## Nb8Ni3Ru (C2/m)
r²SCAN results
average of the 12 shortest interatomic distances from the Ru site: 2.751 Å

## C6H12AgN2O8 (P-1), +1.2% biaxial strain in the (001) plane
r2SCAN+D3(BJ)-ATM results
calculated energy band gap: 0.0 eV